compound	case	method	remark	Rice-Wang change in work of separation per solute atom, solute at its most stable site on either fracture surface (negative if embrittling) [eV]	areal change in separation energy caused by the solute, for the most favorable site on either fracture surface [J/m2]
grain-boundary Pt in bcc Mo, S3 (112)[1-10] symmetric tilt boundary	solute coverage of one atom per 0.73 nm²	DFT-r2SCAN	only its sign was checked against measurements	-0.71	-0.16